CsCa2Cr2H11 [I4/mmm, tetragonal]
functional: hybrid DFT (HSE06)
computed lowest direct bandgap: 4.50 eV